Computed values

Sn₂CdAs₂ (No. 141) | r2SCAN+rVV10 | theoretical band gap: 0.00 eV
PtSb₂S₄ (No. 130) | HSE06+D3 | theoretical band gap: 1.15 eV
V₂Al₃O₈ (No. 4) | HSE06 hybrid DFT | theoretical band gap: 2.10 eV
KNaMoO4 (P3m1) | HSE06 hybrid DFT | theoretical band gap: 6.17 eV
AlAcO₃ (No. 221) | HSE06 hybrid DFT | theoretical band gap: 5.59 eV
VSb2Se7 (P-1) | r2SCAN+rVV10 | theoretical band gap: 0.00 eV
WIr₂O₆ (No. 33) | B3LYP | theoretical band gap: 1.50 eV
RuMg₂O₄ (No. 91) | HSE06 hybrid DFT | theoretical band gap: 1.12 eV
HfMg₂As (No. 6) | r2SCAN+rVV10 | theoretical band gap: 0.00 eV
Tl2Cd3Te4 (P-4m2) | DD-RSH-CAM with spin-orbit coupling | theoretical band gap: 1.32 eV
CoCu₉O₅ (No. 13) | HSE06 hybrid DFT | theoretical band gap: 1.67 eV
SnMnMg₂O₆ (No. 163) | r2SCAN+U+rVV10 | theoretical band gap: 3.36 eV